Simulation summary

MACE-MPA-0 (machine-learned potential) predicts that In2Ga3Al2P7 in R3m (uniaxial strain ε = -0.75% along [1-100]) has a mean atomic volume of 22.4 Å3/atom.
BEEF-vdW gives MgSn2CdTe4 in P2/m a mean atomic volume of 31.4 Å3/atom.
PBEsol predicts that RhRuAl in Fmmm has a mean atomic volume of 14.3 Å3/atom.
PET-MAD-S 1.6 (machine-learned potential) predicts that Ga4BPAs4 in Imm2 has a mean atomic volume of 20.2 Å3/atom.
MACE-MPA-0 (machine-learned potential) gives MgZn2Se3 in P-3m1 a mean atomic volume of 19.8 Å3/atom.
PBEsol gives SrCaNI in P-3m1 a mean atomic volume of 24.1 Å3/atom.
MACE-MPA-0 (machine-learned potential) gives Co2RuNiCu3 in Amm2 a mean atomic volume of 11.9 Å3/atom.
r2SCAN gives Y3PdNiCuSi3 in P-6 (-1.2% (0001) biaxial strain) a mean atomic volume of 17.4 Å3/atom.